Simulation summary

crystal; space group; system; functional; remark; result
CH3C(CH2)CH3 adsorbate on Ru(10-11); -; -; rev-vdW-DF2; this method missed its lab check on binding energies; "ΔG_ads (harmonic approximation, 200 °C, 10 Pa) -0.34 eV; ΔG_ads (harmonic approximation, 300 °C, 10 Pa) -0.07 eV; ΔG_ads (harmonic approximation, 400 °C, 10 Pa) 0.20 eV"
rhombohedral ZnInGaO4 (indium gallium zinc oxide); R3m; Ba-on-Ga substitution; HSE06 hybrid DFT; "the host's gap may be too narrow; not checked against measurements"; "charge-state transition level (0/-) referenced to the VBM 1.23 eV; charge-state transition level (0/-) under the CBM 1.81 eV"